Simulation summary

Compound  Space group  Theory  Result
ordered Ti2Mg0.75Cd0.25  C2/m, #12  r2SCAN meta-GGA  Voigt–Reuss–Hill shear modulus 45.46 GPa; Hill-averaged Young's modulus 115.1 GPa; highest Γ-point phonon frequency of the simulation cell 337.5 cm^-1; E_mix (ref. Ti2Mg and Ti2Cd, both I4/mmm) -10.31 meV atom⁻¹; ν_VRH 0.266; longitudinal acoustic velocity (polycrystalline average) 5.805 km/s
Fe-Pt-Ni compound FePtNi4  P2/m, #10  r2SCAN meta-GGA  N(E) within ~0.4 eV of EF 0.803 states/eV per atom; spin polarisation near the Fermi level -65.37 %; highest Γ-point phonon frequency of the simulation cell 273.9 cm^-1; maximum local spin moment 3.292 μ_B